Relaxed structures from a DFT study of the reaction AsCl3(g) → AsCl2* + Cl* (dissociative adsorption) at neighbouring atoms of two dimers in one row (bare Si and bare Si) on otherwise H-covered Si(001)-2×1

They can include metastable forms and reference structures, such as a clean host or a free molecule. Learned potentials proposed many of the starting structures, and made any amorphous part.

A slab (AsCl3H46Si112), relaxed in r2SCAN+rVV10 with the first 64 atoms held:
162
Lattice="15.3748 0 0 0 15.3748 0 0 0 27.5" pbc="T T F"
H 1.922 0.789 6
H 5.766 0.789 6
H 9.609 0.789 6
H 13.453 0.789 6
H 1.922 3.055 6
H 5.766 3.055 6
H 9.609 3.055 6
H 13.453 3.055 6
H 1.922 4.633 6
H 5.766 4.633 6
H 9.609 4.633 6
H 13.453 4.633 6
H 1.922 6.899 6
H 5.766 6.899 6
H 9.609 6.899 6
H 13.453 6.899 6
H 1.922 8.476 6
H 5.766 8.476 6
H 9.609 8.476 6
H 13.453 8.476 6
H 1.922 10.742 6
H 5.766 10.742 6
H 9.609 10.742 6
H 13.453 10.742 6
H 1.922 12.32 6
H 5.766 12.32 6
H 9.609 12.32 6
H 13.453 12.32 6
H 1.922 14.586 6
H 5.766 14.586 6
H 9.609 14.586 6
H 13.453 14.586 6
Si 1.922 1.922 6.968
Si 5.766 1.922 6.968
Si 9.609 1.922 6.968
Si 13.453 1.922 6.968
Si 1.922 5.766 6.968
Si 5.766 5.766 6.968
Si 9.609 5.766 6.968
Si 13.453 5.766 6.968
Si 1.922 9.609 6.968
Si 5.766 9.609 6.968
Si 9.609 9.609 6.968
Si 13.453 9.609 6.968
Si 1.922 13.453 6.968
Si 5.766 13.453 6.968
Si 9.609 13.453 6.968
Si 13.453 13.453 6.968
Si 0 1.922 8.327
Si 3.844 1.922 8.327
Si 7.687 1.922 8.327
Si 11.531 1.922 8.327
Si 0 5.766 8.327
Si 3.844 5.766 8.327
Si 7.687 5.766 8.327
Si 11.531 5.766 8.327
Si 0 9.609 8.327
Si 3.844 9.609 8.327
Si 7.687 9.609 8.327
Si 11.531 9.609 8.327
Si 0 13.453 8.327
Si 3.844 13.453 8.327
Si 7.687 13.453 8.327
Si 11.531 13.453 8.327
Si 15.341 0.001 9.683
Si 3.879 3.845 9.689
Si 7.651 3.846 9.69
Si 11.555 3.848 9.692
Si 15.341 3.843 9.683
Si 3.871 7.682 9.678
Si 7.654 7.686 9.683
Si 11.574 7.681 9.676
Si 15.349 7.686 9.68
Si 3.871 11.536 9.678
Si 7.654 11.532 9.683
Si 11.574 11.537 9.676
Si 15.349 11.533 9.68
Si 3.879 15.373 9.689
Si 7.651 15.373 9.69
Si 11.555 15.37 9.692
Si 9.618 7.668 10.943
Si 9.618 11.55 10.943
Si 1.92 0.001 10.958
Si 1.92 3.842 10.958
Si 9.597 3.852 10.978
Si 1.925 7.687 10.961
Si 1.925 11.531 10.961
Si 9.597 15.367 10.978
Si 13.451 0.003 11.123
Si 5.769 3.847 11.141
Si 13.451 3.84 11.123
Si 5.756 7.675 11.116
Si 13.462 7.68 11.116
Si 5.756 11.544 11.116
Si 13.462 11.539 11.116
Si 5.768 15.371 11.14
Si 9.688 9.609 12.215
Si 1.921 1.922 12.275
Si 9.604 1.922 12.286
Si 1.919 5.763 12.273
Si 9.595 5.784 12.311
Si 1.938 9.609 12.279
Si 9.595 13.434 12.311
Si 1.919 13.455 12.273
Si 5.765 1.922 12.541
Si 13.451 1.922 12.529
Si 13.455 5.761 12.521
Si 5.718 9.609 12.481
Si 13.489 9.609 12.497
Si 13.455 13.458 12.521
Si 5.763 5.774 12.551
Si 5.763 13.444 12.551
Si 7.793 9.609 13.586
Si 11.48 9.609 13.732
Si 0.107 1.922 13.768
Si 3.729 1.922 13.774
Si 7.797 1.922 13.785
Si 11.421 1.922 13.774
Si 0.105 5.762 13.765
Si 3.723 5.766 13.774
Si 7.777 5.788 13.841
Si 11.432 5.762 13.771
Si 0.119 9.609 13.759
Si 3.733 9.609 13.798
Si 7.777 13.43 13.841
Si 0.105 13.456 13.765
Si 3.723 13.453 13.774
Si 11.432 13.456 13.771
Si 8.466 7.808 14.89
Si 8.466 11.41 14.89
Si 0.712 0 14.989
Si 3.12 0 14.994
Si 8.41 0.002 15.02
Si 0.712 3.843 14.989
Si 3.12 3.843 14.994
Si 8.41 3.842 15.021
Si 10.82 3.846 15
Si 0.704 7.685 14.982
Si 3.109 7.68 15.001
Si 10.86 7.71 14.957
Si 0.704 11.533 14.982
Si 3.109 11.539 15.001
Si 10.86 11.508 14.957
Si 10.82 15.373 15
H 0.171 -0.001 16.38
H 3.656 -0.001 16.387
H 7.886 0.024 16.416
H 0.171 3.844 16.38
H 3.656 3.845 16.387
H 7.886 3.819 16.416
H 11.365 3.846 16.389
H 0.159 7.69 16.371
H 3.612 7.656 16.402
H 11.343 7.736 16.368
H 0.159 11.527 16.371
H 11.343 11.482 16.368
H 3.612 11.563 16.402
H 11.365 15.373 16.389
Cl 5.862 9.603 16.782
As 8.054 9.609 16.87
Cl 8.354 8.003 18.446
Cl 8.339 11.221 18.444

A slab (AsCl3H46Si112), relaxed in r2SCAN+rVV10 with the first 64 atoms held:
162
Lattice="15.3748 0 0 0 15.3748 0 0 0 27.5" pbc="T T F"
H 1.922 0.789 6
H 5.766 0.789 6
H 9.609 0.789 6
H 13.453 0.789 6
H 1.922 3.055 6
H 5.766 3.055 6
H 9.609 3.055 6
H 13.453 3.055 6
H 1.922 4.633 6
H 5.766 4.633 6
H 9.609 4.633 6
H 13.453 4.633 6
H 1.922 6.899 6
H 5.766 6.899 6
H 9.609 6.899 6
H 13.453 6.899 6
H 1.922 8.476 6
H 5.766 8.476 6
H 9.609 8.476 6
H 13.453 8.476 6
H 1.922 10.742 6
H 5.766 10.742 6
H 9.609 10.742 6
H 13.453 10.742 6
H 1.922 12.32 6
H 5.766 12.32 6
H 9.609 12.32 6
H 13.453 12.32 6
H 1.922 14.586 6
H 5.766 14.586 6
H 9.609 14.586 6
H 13.453 14.586 6
Si 1.922 1.922 6.968
Si 5.766 1.922 6.968
Si 9.609 1.922 6.968
Si 13.453 1.922 6.968
Si 1.922 5.766 6.968
Si 5.766 5.766 6.968
Si 9.609 5.766 6.968
Si 13.453 5.766 6.968
Si 1.922 9.609 6.968
Si 5.766 9.609 6.968
Si 9.609 9.609 6.968
Si 13.453 9.609 6.968
Si 1.922 13.453 6.968
Si 5.766 13.453 6.968
Si 9.609 13.453 6.968
Si 13.453 13.453 6.968
Si 0 1.922 8.327
Si 3.844 1.922 8.327
Si 7.687 1.922 8.327
Si 11.531 1.922 8.327
Si 0 5.766 8.327
Si 3.844 5.766 8.327
Si 7.687 5.766 8.327
Si 11.531 5.766 8.327
Si 0 9.609 8.327
Si 3.844 9.609 8.327
Si 7.687 9.609 8.327
Si 11.531 9.609 8.327
Si 0 13.453 8.327
Si 3.844 13.453 8.327
Si 7.687 13.453 8.327
Si 11.531 13.453 8.327
Si 3.877 -0.001 9.688
Si 15.34 0.001 9.683
Si 3.88 3.846 9.691
Si 7.652 3.846 9.691
Si 11.553 3.848 9.693
Si 15.34 3.843 9.683
Si 3.87 7.682 9.677
Si 7.653 7.686 9.683
Si 11.574 7.681 9.676
Si 15.349 7.686 9.681
Si 3.872 11.536 9.679
Si 7.654 11.532 9.683
Si 11.575 11.538 9.674
Si 15.35 11.533 9.68
Si 7.651 15.373 9.689
Si 11.555 15.37 9.692
Si 9.618 7.666 10.942
Si 9.621 11.549 10.939
Si 1.92 0.001 10.958
Si 1.92 3.842 10.958
Si 9.596 3.855 10.981
Si 1.924 7.687 10.961
Si 1.925 11.53 10.962
Si 9.596 15.369 10.978
Si 5.767 -0.001 11.138
Si 13.451 0.003 11.124
Si 13.45 3.841 11.123
Si 5.77 3.85 11.144
Si 5.754 7.671 11.114
Si 13.462 7.679 11.116
Si 5.758 11.541 11.116
Si 13.463 11.539 11.115
Si 9.689 9.61 12.21
Si 1.92 1.922 12.275
Si 9.603 1.924 12.287
Si 1.918 5.763 12.273
Si 9.589 5.785 12.315
Si 1.939 9.609 12.279
Si 9.597 13.435 12.307
Si 1.919 13.455 12.273
Si 5.765 1.922 12.541
Si 13.45 1.923 12.529
Si 13.451 5.761 12.522
Si 5.72 9.604 12.48
Si 13.49 9.61 12.496
Si 5.758 13.446 12.545
Si 13.457 13.457 12.522
Si 5.768 5.777 12.558
Si 7.798 9.569 13.58
Si 11.48 9.602 13.729
Si 0.107 1.922 13.768
Si 3.729 1.922 13.774
Si 7.796 1.923 13.786
Si 11.42 1.924 13.775
Si 0.102 5.762 13.763
Si 3.723 5.766 13.774
Si 11.428 5.766 13.772
Si 0.12 9.61 13.758
Si 3.734 9.606 13.798
Si 7.77 13.445 13.832
Si 0.107 13.455 13.767
Si 3.722 13.452 13.775
Si 11.433 13.459 13.771
Si 7.781 5.804 13.854
Si 8.477 11.413 14.821
Si 0.712 0 14.99
Si 3.121 0.001 14.995
Si 8.412 0.005 15.025
Si 10.821 0 15.002
Si 0.711 3.844 14.989
Si 3.119 3.843 14.993
Si 8.407 3.846 15.02
Si 10.817 3.848 15
Si 0.699 7.685 14.979
Si 3.102 7.678 15
Si 10.854 7.71 14.964
Si 8.454 7.814 14.962
Si 0.71 11.532 14.983
Si 3.116 11.536 15.003
Si 10.866 11.505 14.951
H 0.172 -0.001 16.38
H 3.656 -0.001 16.387
H 7.883 0.015 16.419
H 0.171 3.845 16.38
H 3.654 3.844 16.387
H 7.888 3.814 16.418
H 11.363 3.847 16.388
H 0.154 7.69 16.369
H 3.596 7.652 16.404
H 11.374 7.738 16.361
H 0.163 11.526 16.372
H 11.311 11.479 16.374
H 3.627 11.559 16.401
H 11.368 15.373 16.39
Cl 5.856 9.443 16.802
As 8.035 9.72 16.827
Cl 7.96 11.637 18.139
Cl 8.697 8.513 18.591

A slab (AsCl3H46Si112), relaxed in r2SCAN+rVV10 with the first 64 atoms held:
162
Lattice="15.3748 0 0 0 15.3748 0 0 0 27.5" pbc="T T F"
H 1.922 0.789 6
H 5.766 0.789 6
H 9.609 0.789 6
H 13.453 0.789 6
H 1.922 3.055 6
H 5.766 3.055 6
H 9.609 3.055 6
H 13.453 3.055 6
H 1.922 4.633 6
H 5.766 4.633 6
H 9.609 4.633 6
H 13.453 4.633 6
H 1.922 6.899 6
H 5.766 6.899 6
H 9.609 6.899 6
H 13.453 6.899 6
H 1.922 8.476 6
H 5.766 8.476 6
H 9.609 8.476 6
H 13.453 8.476 6
H 1.922 10.742 6
H 5.766 10.742 6
H 9.609 10.742 6
H 13.453 10.742 6
H 1.922 12.32 6
H 5.766 12.32 6
H 9.609 12.32 6
H 13.453 12.32 6
H 1.922 14.586 6
H 5.766 14.586 6
H 9.609 14.586 6
H 13.453 14.586 6
Si 1.922 1.922 6.968
Si 5.766 1.922 6.968
Si 9.609 1.922 6.968
Si 13.453 1.922 6.968
Si 1.922 5.766 6.968
Si 5.766 5.766 6.968
Si 9.609 5.766 6.968
Si 13.453 5.766 6.968
Si 1.922 9.609 6.968
Si 5.766 9.609 6.968
Si 9.609 9.609 6.968
Si 13.453 9.609 6.968
Si 1.922 13.453 6.968
Si 5.766 13.453 6.968
Si 9.609 13.453 6.968
Si 13.453 13.453 6.968
Si 0 1.922 8.327
Si 3.844 1.922 8.327
Si 7.687 1.922 8.327
Si 11.531 1.922 8.327
Si 0 5.766 8.327
Si 3.844 5.766 8.327
Si 7.687 5.766 8.327
Si 11.531 5.766 8.327
Si 0 9.609 8.327
Si 3.844 9.609 8.327
Si 7.687 9.609 8.327
Si 11.531 9.609 8.327
Si 0 13.453 8.327
Si 3.844 13.453 8.327
Si 7.687 13.453 8.327
Si 11.531 13.453 8.327
Si 3.876 0 9.684
Si 7.652 -0.001 9.686
Si 11.568 0 9.681
Si 15.346 0 9.684
Si 3.876 3.843 9.684
Si 7.654 3.844 9.685
Si 11.566 3.845 9.684
Si 15.344 3.843 9.684
Si 3.873 7.687 9.682
Si 7.653 7.688 9.685
Si 11.561 7.688 9.685
Si 15.342 7.686 9.681
Si 3.874 11.532 9.684
Si 7.654 11.531 9.686
Si 11.564 11.53 9.685
Si 15.344 11.532 9.683
Si 9.612 0.007 10.952
Si 1.923 3.841 10.96
Si 9.611 3.845 10.956
Si 1.92 7.683 10.956
Si 9.605 7.688 10.963
Si 1.922 11.532 10.961
Si 9.608 11.535 10.962
Si 1.924 15.371 10.963
Si 5.762 0 11.129
Si 13.456 0.003 11.121
Si 5.765 3.841 11.127
Si 13.456 3.843 11.124
Si 5.761 7.684 11.124
Si 13.453 7.682 11.121
Si 5.763 11.537 11.126
Si 13.456 11.532 11.122
Si 1.925 1.919 12.276
Si 9.614 1.925 12.272
Si 1.921 5.763 12.275
Si 9.612 5.768 12.278
Si 1.917 9.605 12.269
Si 9.623 9.611 12.285
Si 1.928 13.451 12.283
Si 9.616 13.46 12.271
Si 5.765 1.921 12.532
Si 13.458 1.923 12.526
Si 5.758 5.765 12.527
Si 13.457 5.763 12.526
Si 5.742 9.61 12.517
Si 13.461 9.604 12.515
Si 5.752 13.454 12.536
Si 13.46 13.457 12.519
Si 0.112 1.919 13.769
Si 3.734 1.917 13.774
Si 7.803 1.925 13.764
Si 11.428 1.925 13.764
Si 0.11 5.762 13.769
Si 3.73 5.762 13.772
Si 7.787 5.76 13.767
Si 11.427 5.763 13.768
Si 0.106 9.601 13.762
Si 3.72 9.605 13.769
Si 7.768 9.608 13.756
Si 11.445 9.605 13.766
Si 3.73 13.443 13.795
Si 0.107 13.454 13.765
Si 7.79 13.492 13.757
Si 11.433 13.463 13.758
Si 8.428 7.696 14.926
Si 8.454 11.546 14.867
Si 3.124 -0.002 15.001
Si 8.423 0.017 14.998
Si 10.826 0.004 14.987
Si 0.717 3.84 14.99
Si 3.126 3.839 14.992
Si 8.408 3.843 14.99
Si 10.816 3.843 14.989
Si 0.715 7.684 14.989
Si 3.123 7.684 14.993
Si 10.828 7.689 14.985
Si 0.695 11.525 14.979
Si 3.097 11.515 14.998
Si 10.851 11.533 14.973
Si 0.715 15.372 14.992
H 3.655 0.009 16.396
H 7.896 0.03 16.391
H 11.367 0.001 16.378
H 0.18 3.841 16.382
H 3.661 3.843 16.385
H 7.87 3.84 16.381
H 11.352 3.843 16.381
H 0.175 7.687 16.38
H 3.661 7.692 16.385
H 11.349 7.688 16.383
H 0.155 11.522 16.37
H 3.586 11.471 16.403
H 11.344 11.535 16.378
H 0.173 15.373 16.382
Cl 5.98 13.062 17.013
As 7.204 11.27 17.343
Cl 8.878 12.18 18.408
Cl 6.059 10.475 19.138
